Compound & Symmetry & Theory & Calculated bandgap energy [eV] & expt. \\
\hline
Cs2Sn2O3 & C2/c & HSE06 & 1.70 & - \\
Li3GaAl2O6 & C2/m & DD-r²SCANH with spin-orbit coupling & 9.19 & - \\
Na$_3$PO$_2$S$_2$ & Cm, No. 8 & HSE06 & 4.64 & - \\
KF & Pm$\bar{3}$m, No. 221 & r²SCAN+rVV10 & 7.85 & KF (rock-salt, Fm-3m): band gap = 11.0 eV (approximate) \\